Simulation summary

ωB97X-D3(BJ) run on reaction of MoCl3I with HI to form MoCl2I2 and HCl in the gas phase finished: d(Mo-Cl) for the reacting bond of reactant 1 = 2.22 Å, Mayer bond index for the Mo-Cl bond that reacts in the first reactant = 1.12, atomic charge of Mo in the first reactant from Hirshfeld population analysis = 0.54 e, d(H–I) of the reacting bond in the second reactant = 1.61 Å, H-I Mayer BO (reacting bond, reactant 2) = 0.99
ωB97X-D3(BJ) run on metathesis reaction MoO(CH3)Cl3 + Al(CH3)3 → MoO(CH3)2Cl2 + Al(CH3)2Cl in the gas phase finished: d(Mo-Cl) for the reacting bond of reactant 1 = 2.27 Å, Mayer bond index for the Mo-Cl bond that reacts in the first reactant = 1.09, atomic charge of Mo in the first reactant from Hirshfeld population analysis = 0.81 e, d(Al–C) of the reacting bond in the second reactant = 1.96 Å, Al-C Mayer BO (reacting bond, reactant 2) = 1.05, aluminum partial charge in reactant 2 (Hirshfeld scheme) = 0.59 e
ωB97X-D3(BJ) run on prereaction complex for gas-phase formation of MoO(OH)3Cl and HCl from MoO(OH)2Cl2 and H2O by protonolysis, spin singlet finished: distance between the Mo and Cl atoms whose bond is broken in the reaction = 2.33 Å, Mo-Cl MBO (bond broken on reaction) = 0.99, distance between the H and O atoms whose bond is broken in the reaction = 0.97 Å, H-O MBO (bond broken on reaction) = 0.96, Mo-O bond distance (bond that forms during the reaction) = 2.49 Å, molybdenum-oxygen bond order from Mayer analysis for the bond that the reaction forms = 0.27
ωB97X-V run on the product complex of the gas-phase ligand exchange MoH2Cl3 + AlH3 → MoH3Cl2 + AlH2Cl, doublet finished: distance between the Mo and Cl atoms whose bond is broken in the reaction = 4.38 Å, Mo-Cl MBO (bond broken on reaction) = 0.00, distance between the Al and H atoms whose bond is broken in the reaction = 2.95 Å, Al-H MBO (bond broken on reaction) = 0.00, Mo-H bond distance (bond that forms during the reaction) = 1.65 Å, molybdenum-hydrogen bond order from Mayer analysis for the bond that the reaction forms = 0.93